Computed values

According to r²SCAN+rVV10, initially unpassivated RuAl(110) with iodine adsorbed to an areal density of 12.0 atoms/nm² (lateral cell area of 1.00 nm²) (remark: a rebuilt layer, which a real surface needn't reach; r2SCAN+rVV10's magnetism here may be an artefact) has a back-bond scission count per cell of 11. According to r²SCAN+rVV10, initially unpassivated aluminum (110) surface with fluorine adsorbed to an areal density of 17.8 atoms/nm² (lateral cell area of 0.90 nm²) (remark: a rebuilt layer, which a real surface needn't reach) has a back-bond scission count per cell of 36. At the r²SCAN+rVV10 level, the F-capped α-cristobalite SiO2 (101) facet (4.9 F per nm² before adsorption) loaded with 3.7 adsorbed HF per nm² (lateral cell area of 1.63 nm²) (remark: a rebuilt layer, which a real surface needn't reach) shows a back-bond scission count per cell of 6. At the r²SCAN+rVV10 level, initially bare β-Si3N4(10-10), after adsorbing 1.5 HCl per nm² (1.32 nm² cell) (remark: a rebuilt layer, which a real surface needn't reach) shows a back-bond scission count per cell of 3. At the r²SCAN+rVV10 level, a structurally rearranged, initially clean (001) face of monoclinic HfO2 with 8.5 oxygen atoms per square nanometer each replaced by 2 F (lateral cell area of 1.05 nm²) (remark: a rebuilt layer, which a real surface needn't reach) shows a back-bond scission count per cell of 1. At the r²SCAN+rVV10 level, initially unpassivated copper (110) surface with sulfur adsorbed to an areal density of 8.4 atoms/nm² (lateral cell area of 0.72 nm²) (remark: a rebuilt layer, which a real surface needn't reach) shows a back-bond scission count per cell of 14. According to r²SCAN+rVV10, mono-H-terminated Si(100)-(2×1) (one H bonded to each dimer atom) following adsorption of 3.4 HF per nm² (lateral cell area of 1.18 nm²) (remark: a rebuilt layer, which a real surface needn't reach) has a back-bond scission count per cell of 4. At the r²SCAN+rVV10 level, initially clean monoclinic ZrO2(-111) with 6.8 O per nm² each replaced by 2 Br (lateral cell area of 1.33 nm²) (remark: a rebuilt layer, which a real surface needn't reach) shows a back-bond scission count per cell of 5. At the r²SCAN+rVV10 level, initially unpassivated TiN(100) with fluorine adsorbed to an areal density of 22.4 atoms/nm² (lateral cell area of 0.71 nm²) (remark: a rebuilt layer, which a real surface needn't reach; the slab may be too thin) shows a back-bond scission count per cell of 16. According to r²SCAN+rVV10, hydroxylated α-Al2O3(0001) with 15.3 bridging OH/nm², after substitution of 5.1 OH/nm² by Br (lateral cell area of 1.37 nm²) (remark: a rebuilt layer, which a real surface needn't reach) has a back-bond scission count per cell of 6. According to r²SCAN+rVV10, initially unpassivated nickel (111) surface with hydrogen adsorbed to an areal density of 19.2 atoms/nm² (lateral cell area of 0.62 nm²) has a back-bond scission count per cell of 0.0.